DFT results

## WZn3N4 in #121
HSE06 results
calculated min. direct gap: 3.479 eV